Computed values

reaction of adsorbed hfac with adsorbed N2H4 to give adsorbed Hhfac and adsorbed NH2NH on Ir(211), Hhfac: hexafluoroacetylacetone (enol), hfac: hexafluoroacetylacetonate
functional: optB88-vdW//rev-vdW-DF2
remark: not checked against measurements
surface reaction energy ΔE, each adsorbate in its own cell: -0.09 eV

reaction Mo(CH2CHCHCH2)2* + O* → Mo(CH2CHCHCH2)* + CH2CHCH(CH2)O* on the Mo(110) surface
functional: optB88-vdW//rev-vdW-DF2
remark: this method puts whole depositions too far uphill
surface reaction energy ΔE, each adsorbate in its own cell: 1.80 eV